Calculated properties

amorphous SiO2 with 4.1 OH per nm², etch step (*O)3SiF + PF5(g) → (*O)2SiF2 + *OPF4 (PF5 breaking the Si-O back bond), at the Si that starts bonded to F at 1.56, O at 1.61, O at 1.62 and O at 1.63 Å, whose 1.61 Å bond breaks, 1.45 nm² cell / rev-vdW-DF2//r2SCAN+rVV10 (remark: r2SCAN+rVV10 missed its lab check on barriers; one patch of a glass that a learned potential made; one site of one small amorphous model; the surface is metastable, as it has a lower form) / activation energy from the adsorbed state: 1.22 eV / ΔE‡ measured from the separated reactants: 0.61 eV / reverse activation barrier: 0.69 eV / E<sub>a</sub>,overall (largest value of later-state energy minus earlier-state energy): 1.22 eV
otherwise Cl-terminated Si(001)-(2×1), reaction GeH3C4H9(g) → GeH2C4H9* + H* (dissociative adsorption) at the two atoms of one dimer (bare Si and bare Si), 2.36 nm² cell / HSE06-D3(BJ)//r2SCAN+rVV10 (remark: r2SCAN+rVV10 missed its lab check on barriers) / activation energy from the adsorbed state: 0.30 eV / apparent barrier referenced to separated reactants: -0.94 eV / barrier for the reverse reaction: 1.58 eV / overall kinetic barrier (largest cumulative energy climb between any state and a later one): 0.30 eV
otherwise clean Si(001)-2×1, with one Ge atom in the nearest like top site that isn't bonded to the site, reaction SiH2* → SiH* + H* (decomposition of an adsorbed fragment; the group's H moves to a surface Si atom that is two bonds from its site) bridging the two atoms of one dimer (Si and Si), 2.36 nm² cell / rev-vdW-DF2//r2SCAN+rVV10 (remark: r2SCAN+rVV10 missed its lab check on barriers; the path was followed in a higher electronic state) / E<sub>act</sub>: 1.01 eV / barrier for the reverse reaction: 0.84 eV
amorphous Si3N4 with 4.3 NH2 and 4.3 NH per nm², reaction RuO4 → RuO4* (in which the surface's Si-N bond parts) at a full inhibitor layer of butylamine (bound by BuNH2 → C4H11N*; 1.7 per nm²), 1.16 nm² cell / rev-vdW-DF2//r2SCAN+rVV10 (remark: not checked against measurements; from a constrained structure, not a true saddle; its edge-sharing tetrahedra may be unusually reactive; one patch of a glass that a learned potential made; the adsorbed precursor is ionized, so this holds only at about one per cell; the slab has a lower form) / activation barrier from the adsorbed state: 4.18 eV
clean m-HfO<sub>2</sub>(001), etch step (*Cl)3(*O)(*OH)HfCl → the surface without it + HfCl4(g) (HfCl4 leaving; once the site has reacted with 4 HCl), 1.06 nm² cell / RPBE//r2SCAN+rVV10 (remark: not checked against measurements; a lower path may exist; it's only for a move to another site; the saddle may be that of another motion; the surface is metastable, as it has a lower form) / activation energy from an intermediate: -0.17 eV / reverse barrier from the adsorbed products: 2.25 eV / max_(i<j) (E<sub>j</sub> − E<sub>i</sub>) along the reaction path, including desorption: 0.72 eV
bare (110) surface of rutile TiO<sub>2</sub>, etch step PF3(g) → F (on 1 Ti) + PF2 (on 1 O and 1 Ti) (PF3 breaking its P-F bond), 1.15 nm² cell / rev-vdW-DF2//r2SCAN+rVV10 (remark: not checked against measurements; sensitive to the slab's thickness) / activation energy from the adsorbed state: 0.82 eV / energy of the TS referenced to the separated reactants: 0.34 eV / reverse activation barrier, E<sub>a</sub>,rev: 1.80 eV / overall barrier height, max(E<sub>j</sub> − E<sub>i</sub>) for state j after state i: 0.82 eV